Calculated properties

| crystal | space group | case | theory | remark | result |
|---|---|---|---|---|---|
| monolayer WS$_{2}$ capped with amorphous HfO$_{2}$ | - | Hf atom (bonded to 8 O at 2.06 to 2.30 Å; 5.7 Å into the amorphous HfO2 from the interface) in a stack | HSE06 on HSE06+D3(BJ) geometries | one small model of the interface | intrinsic-atomic-orbital (IAO) charge of Hf (ground state) 1.53 e |
| the gas-phase ion-pair formation e⁻ + CrO2(OH) → CrO2⁺ + OH⁻ + e⁻ | - | - | B2GP-PLYP-D3(BJ)//ωB97X-D3(BJ) | not checked against measurements; the double hybrid and the other functionals disagree; spin-contaminated | thermochemical threshold energy at 0 K 9.63 eV |
| low-density amorphous InGaZnO$_{4}$ (5.53 g/cm³) | - | sample 5, generated by quenching, no defect introduced | LAK ΔSCF on r²SCAN geometries | such values missed their lab check; a learned potential made the glass | change in the mean binding-energy difference O 1s less In 3d (relative to crystalline In2O3) 0.29 eV; change in the mean binding-energy difference O 1s less Ga 2p (relative to crystalline β-Ga2O3) -0.18 eV; change in the mean binding-energy difference O 1s less Zn 2p (relative to crystalline ZnO) -0.24 eV |
| amorphous indium gallium zinc oxide with an atomic ratio of In:Ga:Zn = 5:1:3 | - | In atom (bonded to 4 O; to 5 O without the defect; 2.49 Å from the defect) at an O vacancy (charge +2; the missing O was bonded to 4 In; nearest metals In at 2.1 Å, In at 2.4 Å, In at 2.5 Å, In at 2.6 Å and Zn at 3.7 Å) | r2SCAN | such values missed their lab check, which had only other elements; a learned potential made the glass | quadrupole coupling C_Q of ¹¹⁵In 308 MHz; field-gradient asymmetry η 0.45 |
| reactant complex of the gas-phase oxidative addition MoCp(CO)(NO) + SiH2Cl2 → Mo(SiH2Cl)CpCl(CO)(NO) | - | singlet state | ωB97X-D3(BJ) | - | Mo-H distance (additional bond between the two reactants) 1.73 Å; Mo-H Mayer bond order (additional bond between the two reactants) 0.62; total Hirshfeld charge on the first reactant's atoms 0.24 e |
| the gas-phase reaction MgI → Mg + I | - | - | a collision-limit estimate on ωB97M(2)//PBE0-D3(BJ) | not checked against measurements | log10 of an upper bound on the high-pressure rate constant in s⁻¹ (200 °C) -6.5; log10 of an upper bound on the high-pressure rate constant in s⁻¹ (300 °C) -2.9; log10 of an upper bound on the high-pressure rate constant in s⁻¹ (400 °C) -0.4 |
| 3C-SiC | - | $\mathrm{W_{C}}$, off-centre W configuration, q = +2, n$_{def}$ = 1 × 10^20 cm^-3, phonon–electron scattering omitted | HSE06 (partly with r²SCAN force constants) + T-matrix and Boltzmann transport | the same calculation in r2SCAN missed its lab check on dopants that give free carriers; the defect's scattering is probably a little low; may not be converged in the phonon mesh; from a small supercell, whose images affect the defect strongly | lattice thermal conductivity at 200 K 157 W/(m K); lattice thermal conductivity at 400 K 115 W/(m K); lattice thermal conductivity at 600 K 91.5 W/(m K) |
| gas-phase ion-pair formation e⁻ + Mo(dmae)2 → Mo(dmae)⁺ + dmae⁻ + e⁻ | - | dmae: 2-dimethylaminoethoxo | PBE0-D3(BJ)//ωB97X-D3(BJ) | not checked against measurements; a ground state's spin is unsure | thermochemical threshold energy at 0 K 8.62 eV |
| reaction Rh(CH2CHCHCH2)(Cp)* → Rh(CH2CHCCH2)(Cp)* + H* on Rh(211) | - | - | rev-vdW-DF2 | this method missed its lab check | activation barrier from the adsorbed reactant 0.98 eV; energy of the transition state relative to the gas-phase reactant -2.86 eV |
| the gas-phase dissociative electron attachment e⁻ + SiCl3(StBu) → SiCl3 + StBu⁻ | - | - | r²SCAN-D4//ωB97X-D3(BJ) | not checked against measurements | thermochemical threshold energy at 0 K 1.57 eV |
| Ca-doped SrTiO$_{3}$ perovskite (4 Ca replacing Sr per 8 f.u.) | - | one special quasirandom structure, (110) film biaxially strained by 0%, Pm phase, pseudocubic a ≤ b | PBEsol | not checked against measurements; the perovskite cell's tilts and polarity may come from its cation order; for one orientation of the dopants; omits the quantum motion that keeps real SrTiO3 non-polar; includes local shifts around the defects | mean polar displacement of Ti along a 0.003 Å; mean polar displacement of Ti along b 0.156 Å; mean polar displacement of Ti along c 0.000 Å |
| quartz (SiO$_{2}$) | P3$_{2}$21, #154 | ($\mathrm{Na_{i}}$ + $\mathrm{B_{Si}}$) complex, charge 0, C1 symmetry, local vibrational mode: the 2nd highest of 3, in a phonon gap | HSE06 at r²SCAN's lattice | its lab check passed, but had no case like this | harmonic wavenumber 973 cm-1 |
| AlN | P63mc | wurtzite structure, in biaxial tension in (0001), equal strains in the plane, free along its normal | r2SCAN | - | distance between the Al-N neighbours that the load stretches most (at 7% biaxial strain) 1.969 Å; distance between the Al-N neighbours that the load stretches most (at 7.5% biaxial strain) 1.971 Å; distance between the Al-N neighbours that the load stretches most (at 7.8% biaxial strain) 1.970 Å; distance between the Al-N neighbours that the load stretches most (at 8% biaxial strain) 1.936 Å |
| HfN | Fm-3m, #225 | shear displacement of 1/2[1-10] across the (111) slip plane | r2SCAN | not checked against measurements | unstable stacking fault energy (also relaxed sideways) 1434 mJ/m²; fraction of the slip at the energy's maximum (also relaxed sideways) 0.73 |
| ordered Hf$_{0.5}$Zr$_{0.5}$O$_{2}$ | Pc, #7 | ($\mathrm{C_{O}}$ + $\mathrm{Al_{Zr}}$) complex, polar orthorhombic phase, Hf and Zr in alternate (001) planes, charge +3, on the O site with 2 Zr at 2.04 to 2.16 Å and 1 Hf at 2.13 Å, atom: Al with 5 O at 1.80 to 2.33 Å, 1 C at 1.96 Å, 1 Hf at 2.89 Å and 1 Zr at 2.89 Å, part of the defect | PBEsol ΔSCF on r²SCAN geometries | such values missed their lab check, which had only other elements | core-level Al 2p binding-energy shift (relative to Al on Hf's site at charge -1) -0.35 eV |
| Si(111), with one H on each top Si atom | - | etch step (*Si)3SiF + F(g) → (*Si)2SiF2 + *Si• (F• breaking the Si-Si back bond), 1.15 nm² cell | r²SCAN+rVV10 | its electronic state is in doubt; the etchant has already bound at the start; the saddle may be that of another motion | zero-point correction to the activation barrier (from the start of the path) -0.03 eV; zero-point correction to the transition-state energy (relative to the separated reactants) 0.03 eV |
| In2O3 (Ia-3) with Cl on 4.17% of the O sites (1.9×10²¹ cm⁻³) | - | periodic array of neutral dopants, at the undoped r2SCAN lattice, no spin-orbit coupling | TASK on r²SCAN geometries | not checked against measurements | computed band gap of the undoped host 2.665 eV |
| w-ZnO:Mg with Mg at 66.7% of cation sites | - | (0001) layer biaxially strained by -2%, one Mg$_{32}$Zn$_{16}$O$_{48}$ quasirandom cell, no configurational averaging | r2SCAN | not checked against measurements | static permittivity perpendicular to c (at fixed strain) 6.06; static permittivity along c (at fixed strain) 6.88 |
| Σ41 (443)[1-10] symmetric tilt grain boundary in bcc Ta | - | - | r2SCAN | not checked against measurements | work of cleaving the perfect crystal on the boundary's planes 5.84 J/m² |
| gas-phase ion-pair formation e⁻ + SnF4(OMe2) → SnF3(OMe2)⁺ + F⁻ + e⁻ | - | - | B2GP-PLYP-D3(BJ)//ωB97X-D3(BJ) | not checked against measurements | thermochemical threshold energy at 0 K 9.05 eV |
| amorphous indium gallium zinc oxide with an atomic ratio of In:Ga:Zn = 1:1:4 | - | O atom (bonded to 1 In, 1 Ga and 1 Zn; 2.95 Å from the defect) at an O vacancy holding one H (charge -1; as H on metal; the missing O was bonded to 1 In and 2 Zn; nearest metals Zn at 1.9 Å, Zn at 1.9 Å, In at 2.5 Å, Zn at 3.0 Å and Ga at 3.1 Å) | LAK on r²SCAN geometries | such values missed their lab check; a learned potential made the glass; metals trap two of the electrons, and in HSE06 such forms are almost never as stable as charge +1; includes a lasting rearrangement of the glass | quadrupole coupling C_Q of ¹⁷O 4.95 MHz |
| a-TiO$_{2}$ with a surface OH coverage of 4.1 per nm² | - | inhibitor layer of (dimethylamino)trimethylsilane (bound by SiMe3(NMe2) + H* → SiC3H9* + C2H7N), 1.46 nm² surface unit cell, packing density 0.7 molecules/nm² | r²SCAN+rVV10 | one patch of a glass that a learned potential made | fraction of the surface covered by the molecules' van der Waals spheres 0.19; diameter of the widest opening 9.1 Å; mean height of the molecules' top atoms above the surface 2.7 Å |
| the gas-phase dissociative ionization e⁻ + ZrCpMe2 → ZrMe2 + Cp⁺ + 2 e⁻ | - | - | CCSD(T)//ωB97X-D3(BJ) | not checked against measurements; a ground state's spin is unsure | thermochemical threshold energy at 0 K 13.15 eV |
| Al(CH$_{3}$CH(CH$_{2}$)CH$_{3}$)3Br* → Al(CH$_{3}$CH(CH$_{2}$)CH$_{3}$)3* + Br* on the Al-terminated Al$_{3}$Ti(110) surface | - | - | harmonic transition-state theory on rev-vdW-DF2 | this method missed its lab check on barriers | log10 of the forward rate constant in s⁻¹ (200 °C) 8.0; log10 of the forward rate constant in s⁻¹ (300 °C) 8.9; log10 of the forward rate constant in s⁻¹ (400 °C) 9.6; log10 of the backward rate constant in s⁻¹ (300 °C, per site at unit coverages) 9.3 |
| amorphous HfO2 with 6.7 OH per nm² | - | reaction O-H* + AlCl3 → O-AlCl2* + HCl (first ligand exchange), 1.19 nm² cell | rev-vdW-DF2//r²SCAN+rVV10 | r2SCAN+rVV10 missed its lab check on barriers; a higher saddle may lie on the way; a more strongly bound state lies off this path; one patch of a glass that a learned potential made | activation barrier (from the adsorbed state) 0.84 eV; overall barrier (largest rise from any state to a later one, desorption included) 0.97 eV |
| wurtzite GaN | P63mc | vacancy of Ga next to interstitial H, net spin 1 μB at charge -1 and 0 μB at charge -2 | HSE06 | - | mass-weighted displacement ΔQ between the charge states (-1/-2) 1.76 amu^½ Å; largest displacement of an atom between the charge states (-1/-2) 0.12 Å |
| the aqueous cleavage of the Ga-As bond of Ga(OH)2(H2O)-AsH2 (a cluster model of GaAs) by OH⁻ | - | 3 further explicit waters, etchant at 1 mol/L, an alternative to the lowest path found, hydrolysis | r²SCAN-D4/SMD//B3LYP-D4 | this method missed its lab check; the metal has fewer neighbors than in many solids, so may react far more easily than its film; the metal may hold too few waters; ωB97M-V's barriers on metals are below measured ones | Gibbs energy barrier at 25 °C (largest rise from the reactants or any minimum reached first) 107.6 kJ/mol |
| metal-ferroelectric-metal stack of (001)-oriented P4mm BaTiO$_{3}$ and Fe(001) electrodes at zero bias | - | 17-cation-layer film, BaO termination, bcc-Fe strained to the film lattice, abrupt monodomain model | r²SCAN+rVV10 | not checked against measurements | out-of-plane strain in the film's middle (relative to the bulk at the same in-plane lattice) -0.7 %; mean out-of-plane polar cation-anion offset in the bulk 0.14 Å |
| surface species SiCl$_{2}$OCH(CH$_{2}$N(CH$_{3}$)$_{2}$)(CH$_{3}$) on Si-terminated NiSi$_{2}$(111) | - | - | rev-vdW-DF2 | this method missed its lab check | formation energy (against CH4(g), NH3(g), H2O(g), SiH4(g), HCl(g) and H2(g)) 0.42 eV |
| hydroxylated α-Al2O3(0001), with 15.3 bridging OH per nm² | - | surface O atom (bonded to H and Al, and to Al of the adsorbate; donating an H bond to O; 0.2 Å above the adsorbate-free surface's top heavy atom) beside the adsorbed product of the step O-AlEt2* + H2O → O-AlEt(OH)* + C2H6 (earlier: AlEt3 monomer binds at O-H and loses Et as C2H6), coverage 0.73 per nm² | r²SCAN on r²SCAN+rVV10 geometries | the product may have lower forms | Bader charge of O (ground state) -1.56 e; Bader charge of O (with the core hole, counting its charge) -0.95 e |
| C | Fd-3m, #227 | ordered alloy with Ga substituting for 1 of 16 C atoms, neutral C$_{15}$Ga supercell, space group F-43m, (111)[11-2] shear, all other stress components relaxed | HSE06 on r²SCAN geometries | not checked against measurements; earlier instabilities weren't tested | ideal shear strength (estimated at r2SCAN's peak strain) 58.5 GPa |
| cubic zinc-blende GaN with 16.7% of the cations substituted by Mg and 16.7% by Si | - | zero external stress, random alloy modelled by one Ga$_{32}$Mg$_{8}$Si$_{8}$N$_{48}$ SQS | r2SCAN | the same calculation in HSE06 missed its lab check | computed band gap (counting any defect levels) 2.39 eV |